UWC2 (Pnma), (001) surface, 16.5 Å film by r²SCAN → E_surf 3.15 J/m2
intermetallic CoCu2Al4 (R-3m), V_{Co}^0, 28-atom cell, μi = μi(pure element) by r²SCAN (remark: doubtful) → defect formation enthalpy ΔHf 1.52 eV
zirconium selenide (ZrSe) (Cmcm) by r²SCAN → elastic Debye temperature θD 389.5 K
strontium tin telluride (SrSn2Te3) (C2/m), (010) face, d_slab = 20.5 Å by HSE → EA 4.64 eV
tantalum tin platinum selenide (TaSn2PtSe8) (Pm), two-dimensional crystal, 1 layer thick by DFT-LDA (remark: doubtful: it includes the strain energy of another functional's geometry) → enthalpy of formation -0.37 eV atom⁻¹
intermetallic Ca2MgCoRh (C2/c) by MACE-MPA-0 (machine-learned potential) → G_VRH 18.94 GPa, Young's modulus (Voigt–Reuss–Hill average) 49.87 GPa, highest Γ-point phonon frequency of the simulation cell 268.7 cm^-1, VRH Poisson's ratio 0.316, polycrystalline P-wave velocity 4.181 km s⁻¹, transverse sound velocity vt of the polycrystalline aggregate 2.167 km s⁻¹
ordered Ga0.5Al0.5Bi (11-20) surface (R3m), d_slab = 4.5 Å by HISS (remark: doubtful: it includes the strain energy of another functional's geometry) → E_surf 0.38 J/m2
intermetallic TaSn2 (101) surface (I4/mcm), d_slab = 8.6 Å by r²SCAN → E_surf 1.07 J/m2
potassium hafnium tantalum oxide (K2HfTaO6) (Fm-3m), Cs_{K}, substitution level 1/8 by r²SCAN → substitution energy E_sub 1.24 eV
intermetallic Hf2IrAl3 (P63/mmc) by PET-OMat-S (machine-learned potential) → V/N 16.8 A^3/atom
rubidium hexatitanate (C2/m), O_{i}^0, simulation box of 42 atoms by HSE → computed max. energy gap near EF 4.371 eV, computed gap between the highest occupied and lowest unoccupied levels 4.371 eV
CuGe2As3 (100) surface (Imm2), d_slab = 4.0 Å by DFT-LDA → E_surf 0.70 J/m2